1. zinc-blende SiGe (space group F-43m), Co on Si's site, an ordered alloy, charge -1, spin 1, about Cs symmetry, nucleus: Co with 4 Ge at 2.36 to 2.41 Å, part of the defect and with the most spin: DFT-HSE06 (remark: transition-metal guests' couplings missed their lab check; the orbital term is left out, and may be large) ⁵⁹Co principal A value of smallest magnitude -33.2 MHz, cobalt-59 hyperfine coupling tensor eigenvalue with the second-largest absolute value -54.6 MHz, ⁵⁹Co principal hyperfine coupling constant of largest magnitude -134 MHz, cobalt-59 Fermi contact coupling due to core polarisation -270 MHz